First-principles data

We ran r2SCAN meta-GGA on N on Si's site at the C core of the basal 90° Shockley partial in SiC (P63mc) (4H polytype, Burgers vector 1/3⟨1-100⟩, line along ⟨11-20⟩, glide plane (0001), core structure: glide set, with the double-period reconstruction, one defect per 12.3 Å of line) and found that its N nearest-neighbour distance at the dislocation core (q = 0) is 1.52 Å, its Löwdin charge on N at the dislocation core in charge state 0 is -0.17 e, its Hirshfeld-projected atomic moment of nitrogen at the dislocation core for defect charge 0 is 0.08 μ_B, its distance r from the core center, most stable site, charge state 0 is 2.2 Å and its ΔV/V (Voronoi) of its most favorable site in the clean core (q = 0) is -2.3 %.